Simulation summary

a-Ga₂O₃, O atom (neighbours Ga at 1.86 Å (which has 4 O), Ga at 1.88 Å (5 O), Ga at 2.00 Å (6 O); H at 2.19 Å; 2.19 Å from the defect) at an O vacancy holding two H (charge 0; as two H on metals; the missing O was bonded to 4 Ga; nearest metals Ga at 1.8 Å, Ga at 2.1 Å, Ga at 2.2 Å, Ga at 2.3 Å and Ga at 3.2 Å) | LAK ΔSCF on r2SCAN geometries (remark: not checked against measurements; a learned potential made the glass) | O 1s XPS binding energy shift vs. the mean over O atoms in the defect-free film -0.11 eV
monoclinic zirconium dioxide, strontium substitutional on zirconium, charge -2, atom: O with 2 Zr at 1.95 to 2.06 Å and 1 Sr at 2.30 Å, 2.3 Å from the defect | r2SCAN ΔSCF (remark: such values missed their lab check) | oxygen 1s core-electron binding energy minus its value at the same site in the defect-free lattice -0.88 eV | ΔEB(O 1s) relative to the perfect-crystal O site average -1.10 eV | initial-state contribution to the O 1s core-level shift relative to the same site in the perfect crystal -0.93 eV | final-state contribution to the O 1s core-level shift relative to the same site in the perfect crystal 0.05 eV
sapphire (aluminum oxide), rhodium substitutional on aluminum, charge 0, atom: O with 3 Al at 1.85 to 2.01 Å and 1 Rh at 2.02 Å, 2.0 Å from the defect | r2SCAN ΔSCF (remark: such values missed their lab check) | change in oxygen 1s binding energy from its perfect-crystal value 0.08 eV | initial-state component of the oxygen 1s XPS chemical shift, referenced to the defect-free host 0.56 eV | final-state contribution to the O 1s core-level shift relative to the perfect crystal -0.48 eV
bixbyite In2O3 (Ia-3), interstitial H next to interstitial O, charge +1, atom: O with 1 O at 1.49 Å and 3 In at 2.16 to 2.25 Å, bonded to the defect's own O | r2SCAN ΔSCF (remark: such values missed their lab check) | change in oxygen 1s binding energy from its perfect-crystal value 2.74 eV | initial-state component of the oxygen 1s XPS chemical shift, referenced to the defect-free host 2.37 eV | final-state contribution to the O 1s core-level shift relative to the perfect crystal 0.37 eV
amorphous InGaZnO4 (cooled at 3 K/ps), O atom (neighbours Ga at 1.82 Å (which has 4 O), Zn at 1.91 Å (4 O), Ga at 1.92 Å (4 O); 2.49 Å from the defect) at interstitial H (charge -1; as H on metal; nearest metals Zn at 1.7 Å, Ga at 1.8 Å, Ga at 3.0 Å, Zn at 3.3 Å and Ga at 3.3 Å) | LAK ΔSCF on r2SCAN geometries (remark: not checked against measurements; a learned potential made the glass; usually not the lowest form at this charge; includes a lasting rearrangement of the glass; without the cell's charged background, about 0.2 eV higher per unit of positive charge) | O 1s XPS binding energy shift vs. the mean over O atoms in the defect-free film -0.05 eV
clean TiN(100) surface, O atom (in OH; bonded to H, and to Ti of the surface; donating an H bond to O) of reacted MeSO3H (split into CH3O2S (on Ti) and OH (on Ti)), coverage 0.86 per nm² | PBEsol ΔSCF on r2SCAN+rVV10 geometries (remark: not checked against measurements; other products may be lower) | core-level O 1s binding-energy shift (relative to O bonded to H and S in gaseous MeSO3H, after adding the adsorbate-free surface's work function) -6.54 eV
amorphous 4:2:3 indium-gallium-zinc oxide, random atom, defect-free | LAK ΔSCF on r2SCAN geometries (remark: not checked against measurements; a learned potential made the glass) | mean shift in O 1s core-electron binding energy (ΔCEBE) across 48 sites, measured from the oxygen average in the defect-free film -0.06 eV | O 1s core-level binding energy shift relative to the O average in the defect-free film (minimum over 48 sites) -0.74 eV | highest O 1s core-level shift among 48 sites, relative to the mean O 1s binding energy of the defect-free film 0.70 eV | 1σ of the O 1s CLS (N = 48 sites) 0.36 eV | chemical shift of the O 1s binding energy with respect to its average in the defect-free film, averaged over the 4 O atoms bound to 2 In and 1 Ga 0.02 eV | O 1s core-level shift (CLS) averaged over the 3 sites with 2 In, 1 Ga and 1 Zn as bonded neighbours, referenced to the mean O binding energy in the defect-free film -0.24 eV
all-amorphous ZrO₂-on-Al₂O₃ stack, O atom (bonded to 3 Al at 1.77 to 1.84 Å; 2.6 Å from the defect's centre; 3.8 Å into the amorphous Al2O3 from the interface) at an O vacancy (charge +2; 5.2 Å into the amorphous Al2O3 from the interface) in a stack | r2SCAN ΔSCF on HSE06 geometries (remark: atoms' shifts narrowly missed their lab check; one small model of the interface; includes a wider rearrangement of the stack) | ΔBE (O 1s, same atom, with defect minus without) 0.55 eV
amorphous 2:1:1 indium-gallium-zinc oxide, O atom (neighbours Ga at 1.85 Å (which has 4 O), Zn at 1.99 Å (4 O), In at 2.07 Å (4 O); 2.1 Å from the defect) at an O vacancy (charge +2; the missing O was bonded to 2 In and 1 Zn; nearest metals In at 2.5 Å, In at 2.5 Å, Zn at 2.6 Å, Ga at 2.7 Å and Ga at 3.4 Å) | r2SCAN ΔSCF (remark: not checked against measurements; a learned potential made the glass; without the cell's charged background, about 0.2 eV higher per unit of positive charge) | O 1s XPS binding energy shift vs. the mean over O atoms in the defect-free film 0.65 eV
a-HfO₂ on monolayer MoS₂, O atom (bonded to 1 H at 0.96 Å and 3 Hf at 2.17 to 2.61 Å; 1.3 Å into the amorphous HfO2 from the interface) in a stack | PBEsol ΔSCF on HSE06+D3(BJ) geometries (remark: atoms' shifts narrowly missed their lab check; one small model of the interface) | O 1s chemical shift from the average binding energy in the bulk-like region of the amorphous HfO₂ 1.07 eV | O 1s BE shift due to initial-state effects, relative to the average BE inside the a-HfO₂ layer 0.52 eV | core-hole screening contribution to the O 1s shift with respect to the average line in the interior of the amorphous HfO₂ 0.55 eV
ordered Hf₀.₅Zr₀.₅O₂ (#7), fluorine substitutional on oxygen, polar orthorhombic phase, Hf and Zr in alternate (001) planes, charge -1, on the O site with 2 Zr at 2.03 to 2.16 Å and 1 Hf at 2.13 Å, atom: O with 2 Zr at 2.08 to 2.21 Å, 2 Hf at 2.10 to 2.61 Å, 1 F at 2.44 Å and 2 O at 2.49 to 2.57 Å, 2.4 Å from the defect | HSE06 ΔSCF on r2SCAN geometries (remark: such values missed their lab check) | oxygen 1s core-electron binding energy minus its value at the same site in the defect-free lattice -0.23 eV | ΔEB(O 1s) relative to the perfect-crystal O site average -0.46 eV
dielectric stack of HfO₂ on nitrided SiO₂ on the (001) surface of silicon, O atom (bonded to 3 Hf at 2.02 to 2.19 Å; 2.0 Å into the amorphous HfO2 from the SiO2/HfO2 interface nearest the channel's upper face) in a stack | r2SCAN ΔSCF on HSE06 geometries (remark: atoms' shifts narrowly missed their lab check; one small model of the interface; includes this model's interface dipole) | O 1s CLS (ref. mean BE inside a-SiO₂ on the upper channel surface) -1.33 eV
α-cristobalite SiO₂(101) surface with 4.9 single silanol groups per nm², O atom (in C2H6AlO3; bonded to 2 O) of the adsorbed product of the step O-AlMe2* + O3 → O-AlMe(CH2-OOOH)* (earlier: AlMe3 monomer binds at O-H and loses Me as CH4), coverage 0.61 per nm² | HSE06 ΔSCF on r2SCAN+rVV10 geometries (remark: not checked against measurements; the product may have lower forms; less sure, as electrons probably drifted into a level that the hole pulls down) | core-level O 1s binding-energy shift (relative to O bonded to 2 O in gaseous O3) -6.91 eV
C (Fd-3m), As on C's site next to O on C's site, charge +1, atom: O with 2 C at 1.42 Å and 1 As at 1.77 Å, part of the defect | r2SCAN ΔSCF (remark: such values missed their lab check) | O 1s XPS chemical shift vs. interstitial O (q = 0) 2.27 eV | initial-state term of ΔEB(O 1s) (reference: interstitial O, defect charge 0) 3.23 eV | final-state relaxation contribution to the O 1s BE shift (reference: O interstitial at charge 0) -0.96 eV
amorphous HfO2 on amorphous Al2O3, O atom (bonded to 3 Hf at 2.06 to 2.15 Å; 0.7 Å into the amorphous HfO2 from the interface) in a stack | r2SCAN ΔSCF on HSE06 geometries (remark: atoms' shifts narrowly missed their lab check; one small model of the interface) | O 1s chemical shift from the average binding energy in the bulk-like region of the amorphous HfO₂ 0.05 eV
amorphous In-Ga-Zn oxide (In:Ga:Zn = 5:1:3), O atom (neighbours Ga at 1.80 Å (which has 3 O), Zn at 1.91 Å (4 O), Zn at 1.96 Å (4 O); 2.73 Å from the defect) at an O vacancy holding one H (charge -1; as H on metal; the missing O was bonded to 2 In, 1 Ga and 1 Zn; nearest metals Ga at 2.0 Å, In at 2.2 Å, In at 2.2 Å, Zn at 2.3 Å and In at 3.4 Å) | HSE06 ΔSCF on r2SCAN geometries (remark: not checked against measurements; a learned potential made the glass; it may ionize in a larger cell; metals trap two of the electrons, and in HSE06 such forms are almost never as stable as charge +1; without the cell's charged background, about 0.2 eV higher per unit of positive charge) | O 1s XPS binding energy shift vs. the mean over O atoms in the defect-free film -0.16 eV
amorphous 1:3:2 indium-gallium-zinc oxide, O atom (neighbours Ga at 1.84 Å (which has 4 O), Ga at 1.86 Å (5 O), Zn at 1.91 Å (5 O)), defect-free, quenched sample 3 | r2SCAN ΔSCF (remark: not checked against measurements; a learned potential made the glass) | O 1s XPS binding energy shift vs. the mean over O atoms in the defect-free film 0.07 eV
amorphous HfO2 and amorphous SiO2 between TiN(001) electrodes with 1.7 more O per nm², O atom (bonded to 1 Al at 1.86 Å and 2 Hf at 2.07 to 2.09 Å; bonded to the added Al; 1.9 Å into the amorphous HfO2 from the electrode's outer plane) at Al on Ti's site (in the electrode's outer plane against the amorphous HfO2) in a stack | PBEsol ΔSCF on r2SCAN geometries (remark: atoms' shifts narrowly missed their lab check; one small model of the interface; the shift's zero is unsure by a few tenths of an eV) | O 1s binding energy shift with respect to the average in defect-free amorphous HfO₂ at 3–5.5 Å from the metal -0.56 eV | initial-state O 1s binding-energy shift with respect to the mean peak position 3–5.5 Å from the metal in amorphous HfO₂ without the defect -0.56 eV | core-hole screening contribution to the O 1s binding energy shift, referenced to the average over sites 3–5.5 Å from the metal in defect-free a-HfO₂ 0.00 eV
clean (010)-oriented NiSi surface (Pnma convention, b shorter than a and c), O atom (bonded to W, and to Si of the surface) of intact adsorbed WOCl4, coverage 0.89 per nm² | r2SCAN ΔSCF on r2SCAN+rVV10 geometries (remark: not checked against measurements; the thin slab distorts; the surface is metastable, as it has a lower form; at best metastable, as a reacted form is lower) | ΔEB(O 1s) relative to W-bonded O in WOCl₄ gas with the surface's pre-adsorption work function added -3.12 eV | initial-state part of BE(O 1s) + Φ(adsorbate-free surface) − BE(1s of W-bonded O in WOCl₄ gas) -0.91 eV | final-state relaxation contribution to the O 1s chemical shift from oxygen bonded to tungsten in the free WOCl₄ molecule, vacuum-referenced by adding the adsorbate-free surface's work function -2.21 eV
amorphous In-Zn oxide (In:Zn = 1:2), O atom (neighbours Zn at 2.00 Å (which has 4 O), In at 2.05 Å (5 O), In at 2.10 Å (5 O); 2.54 Å from the defect) at an O vacancy holding one H (charge +1; as H on metal; the missing O was bonded to 2 In and 2 Zn; nearest metals Zn at 2.0 Å, Zn at 2.1 Å, In at 2.1 Å, In at 2.4 Å and Zn at 3.4 Å) | LAK ΔSCF on r2SCAN geometries (remark: not checked against measurements; a learned potential made the glass; without the cell's charged background, about 0.2 eV higher per unit of positive charge) | O 1s XPS binding energy shift vs. the mean over O atoms in the defect-free film 0.01 eV
bare Rh(111) surface, O atom (bonded to H and C, and to Rh of the surface) of intact adsorbed CF3COOH, coverage 1.01 per nm² | RPBE ΔSCF on r2SCAN+rVV10 geometries (remark: not checked against measurements) | ΔBE(O 1s) vs. O bonded to H and C in CF₃COOH(g), bare-surface work function added -3.85 eV
amorphous 2:2:1 indium-gallium-zinc oxide, O atom (neighbours Ga at 1.85 Å (which has 4 O), Ga at 1.87 Å (4 O), In at 2.05 Å (5 O)), defect-free, quenched sample 8 | HSE06 ΔSCF on r2SCAN geometries (remark: not checked against measurements; a learned potential made the glass) | O 1s XPS binding energy shift vs. the mean over O atoms in the defect-free film 0.52 eV
amorphous In-Ga-Zn oxide (In:Ga:Zn = 1:1:4), O atom (of a hydroxyl; neighbours Zn at 2.07 Å (which has 4 O), In at 2.22 Å (5 O); H at 0.998 Å; 1.0 Å from the defect) at interstitial H (charge +1; as a hydroxyl; nearest metals Zn at 2.5 Å, In at 2.6 Å, Ga at 2.7 Å, In at 2.8 Å and Zn at 2.9 Å) | HSE06 ΔSCF on r2SCAN geometries (remark: a learned potential made the glass; without the cell's charged background, about 0.2 eV higher per unit of positive charge) | O 1s XPS binding energy shift vs. the mean over O atoms in the defect-free film 0.24 eV
SiO₂/4H-SiC structure (polar faces) after nitridation, added O atom (bonded to 1 C at 1.41 Å and 2 Si at 1.79 Å; 0.8 Å into the 4H-SiC from the interface at the C face (000-1) of 4H-SiC) at interstitial O (charge +1; spin moment 1 μB; 0.8 Å into the 4H-SiC from the interface at the C face (000-1) of 4H-SiC) in a stack | HSE06 ΔSCF (remark: atoms' shifts narrowly missed their lab check; one small model of the interface; the mean of any spin-split line; a lower structure may be missing; includes this model's interface dipole) | O 1s core-level shift with respect to the mean binding energy in the interior of a-SiO₂ without the defect 2.45 eV
sinoite (disilicon dinitride oxide), tin substitutional on silicon, charge 0, atom: O with 1 Si at 1.62 Å and 1 Sn at 1.92 Å, 1.9 Å from the defect | r2SCAN ΔSCF (remark: such values missed their lab check) | change in oxygen 1s binding energy from its perfect-crystal value -0.56 eV | initial-state component of the oxygen 1s XPS chemical shift, referenced to the defect-free host -0.05 eV | final-state contribution to the O 1s core-level shift relative to the perfect crystal -0.51 eV
fluorinated monoclinic HfO2(-111), with 18.3 F per nm², O atom (bonded to H and C, and to Hf of the surface; donating an H bond to F) of intact adsorbed EtOH, coverage 0.76 per nm² | PBEsol ΔSCF on r2SCAN+rVV10 geometries (remark: not checked against measurements; the surface is metastable, as it has a lower form; a bond of the surface opens) | core-level O 1s binding-energy shift (relative to O bonded to H and C in gaseous EtOH) 0.90 eV
orthorhombic Hf0.5Zr0.5O2 between TiN(111) electrodes with 5.6 more O per nm², O atom (bonded to 1 Hf at 2.04 Å and 3 Ti at 2.13 to 2.14 Å; 1.2 Å outside the electrode's outer plane that the polarization points towards) in a stack | PBEsol ΔSCF on r2SCAN geometries (remark: atoms' shifts narrowly missed their lab check; one small model of the interface; the oxide has a head-to-head domain wall; the shift's zero is unsure by a few tenths of an eV) | O 1s binding energy shift with respect to the average peak position in orthorhombic Hf₀.₅Zr₀.₅O₂ at 3–5.5 Å from the metal -0.36 eV | initial-state part of the O 1s shift (relative to the mean line 3 to 5.5 Å from the metal in the orthorhombic Hf0.5Zr0.5O2) 0.03 eV | final-state (screening) part of the O 1s shift (relative to the mean line 3 to 5.5 Å from the metal in the orthorhombic Hf0.5Zr0.5O2) -0.39 eV
amorphous HfO₂ capacitor with TiN(001) electrodes and 5.2 excess O atoms per nm², O atom (bonded to 1 Ti at 1.74 Å and 1 Hf at 2.12 Å with an angle of 151°; 1.7 Å from the defect's centre; 1.9 Å into the amorphous HfO2 from the electrode's outer plane) at a Ti vacancy (in the electrode's outer plane) in a stack | r2SCAN ΔSCF (remark: atoms' shifts narrowly missed their lab check; one small model of the interface; the stack has a lower, rebuilt form; atoms move off their sites; the shift's zero is unsure by a few tenths of an eV) | O 1s binding energy shift with respect to the average in defect-free amorphous HfO₂ at 3–5.5 Å from the metal -0.69 eV
amorphous 1:1:2 indium-gallium-zinc oxide, O atom (neighbours Ga at 1.83 Å (which has 4 O), Zn at 1.89 Å (4 O), Zn at 1.95 Å (4 O)), defect-free, quenched sample 1 | r2SCAN ΔSCF (remark: not checked against measurements; a learned potential made the glass) | O 1s XPS binding energy shift vs. the mean over O atoms in the defect-free film -0.16 eV
zircon-type hafnium orthosilicate, complex formed by an oxygen vacancy and a nitrogen substitutional on oxygen, charge -1, atom: O with 1 Si at 1.64 Å and 2 Hf at 2.08 to 2.29 Å, 2.5 Å from the defect | HSE06 ΔSCF on r2SCAN geometries (remark: such values missed their lab check) | change in oxygen 1s binding energy from its perfect-crystal value -0.69 eV
all-amorphous Al₂O₃-on-InGaZnO₄ stack, O atom (bonded to 2 Al at 1.76 to 1.82 Å and 1 Ga at 1.96 Å; 0.9 Å into the amorphous Al2O3 from the interface) in a stack | HSE06 ΔSCF (remark: atoms' shifts narrowly missed their lab check; one small model of the interface; the band offset between the layers probably has the wrong sign) | O 1s chemical shift from the average binding energy in the bulk-like region of the amorphous InGaZnO₄ -0.07 eV
AlN(101̄0) slab with each top Al terminated by a single NH₂ and each top N by a single H, O atom (in C3H9AlNO; bonded to C and Al; accepting 2 H bonds from N) of the adsorbed product of the step N-AlMe(OiPr)* + NH3 → N-Al(NH2)(OiPr)* + CH4 (earlier: AlMe2(OiPr) monomer binds at N-H and loses Me as CH4), coverage 1.08 per nm² | r2SCAN ΔSCF on r2SCAN+rVV10 geometries (remark: not checked against measurements; the product may have lower forms) | O 1s core-level shift with respect to O bound to C and Al in gaseous dimethylaluminum isopropoxide -1.42 eV | initial-state part of the O 1s shift (relative to O bonded to C and Al in gaseous AlMe2(OiPr)) -0.30 eV | final-state (screening) part of the O 1s shift (relative to O bonded to C and Al in gaseous AlMe2(OiPr)) -1.12 eV